When orthorhombic Ba₄Sn₁₁Ge (barium tin germanide) (Imm2, no. 44) is calculated with DFT (r2SCAN), the average distance d_avg from Sn to the 5 nearest atoms is 3.090 angstrom. We ran TM on a Ru substitutional on Rh (site 2 of 2) in hexagonal intermetallic HfNbRh₆ (P6̄m2, no. 187) (1 in 18) (remark: doubtful: it includes the strain energy of another functional's geometry) and found that its substitution energy E_sub is 0.65 eV. When the (11-20) surface of KBr3 (R-3m) (10.6 Å film) is calculated with DFT (LDA), the calculated energy gap is 1.88 eV. We ran PET-MAD-S 1.6 (machine-learned potential) on the (110) face of orthorhombic Ta₂MoN₃ (tantalum molybdenum nitride) (Pmc2₁, no. 26) (8.2 Å film) and found that its surface energy σ is 2.46 J/m^2. We ran HISS on a (001) surface slab of intermetallic YCoAl₂ (about 14 Å thick, with Si for the outermost Al) and found that its calculated energy gap is 0.00 eV. When the (110) face of monoclinic K₂Se₅ (potassium selenide) (C2/m, no. 12) (12.3 Å film) is calculated with DFT-PBEsol, the IP is 3.60 eV. We ran DFT (r2SCAN) on the (100) tetragonal intermetallic Ti₂Au₃ surface (P4/nmm, no. 129) (11.8 Å film) and found that its density of states N(E) averaged over approximately E_F ± 0.2 eV is 0.642 states/eV per atom, its spin polarization near the Fermi level is 9.29 % and its max. atomic spin moment m_s is 1.243 μ_B. When a neutral Al vacancy (site 5 of 6) in Ir3RhAl6 (P3m1) (30-atom cell, from the pure elements) is calculated with optB88-vdW (remark: doubtful: it includes the strain energy of another functional's geometry), the E_form is 2.77 eV.